[r²SCAN+rVV10] free-standing Hf₀.₅Zr₀.₅O₂ slab (parent phase: polar orthorhombic Pca21, orientation: (011), cation layers: 8), [001] polar axis, Hf and Zr on alternating atomic planes, H₂O adsorbed on both surfaces at 1 per 37 Å² each (remark: not checked against measurements; it may have no barrier to the lower form; only metastable): layer-averaged bond length for cation layer 7 (layer 1 at the positive polar face) = 2.128 angstrom, layer-averaged bond length for cation layer 8 (layer 1 at the positive polar face) = 2.093 angstrom
[r²SCAN+rVV10] free-standing ZrO₂ slab (parent phase: polar orthorhombic Pca21, orientation: (011), cation layers: 8), polar axis: c, cell: 1x2 (76 Å²), positive face: F⁻ added, negative face: F replaces O, 1 of each per cell (remark: not checked against measurements; it may have no barrier to the lower form; only metastable): layer-averaged bond length for cation layer 7 (layer 1 at the positive polar face) = 2.137 angstrom, layer-averaged bond length for cation layer 8 (layer 1 at the positive polar face) = 2.072 angstrom
[r²SCAN+rVV10] free-standing HfO₂ slab (parent phase: polar orthorhombic Pca21, orientation: (011), cation layers: 8), polar axis along c, 1×2 supercell, 1 O²⁻ transferred from the negative to the positive surface per 74 Å² (remark: not checked against measurements): layer-averaged bond length for cation layer 7 (layer 1 at the positive polar face) = 2.125 angstrom, layer-averaged bond length for cation layer 8 (layer 1 at the positive polar face) = 2.058 angstrom